Computed values

Q: What does PBEsol ΔSCF on r2SCAN+rVV10 geometries give for a surface Ir atom (bonded to 9 Ir, and to C of the adsorbate; 0.2 Å above the adsorbate-free surface's top heavy atom) beside intact adsorbed CoCp(CO)2 on adsorbate-free Ir(111) (adsorbate coverage of 0.98 per nm²) (remark: its lab check passed, but had no case like this; partly dissociated, with a bond stretched by over 18%; at best metastable, as a reacted form is lower)?
A: The Ir 4f7/2 core-electron binding energy (CEBE) from EF on a scale anchored to one measured line is 60.83 eV and the binding energy offset of the iridium 4f7/2 photoemission peak from the substrate's own peak is 0.03 eV.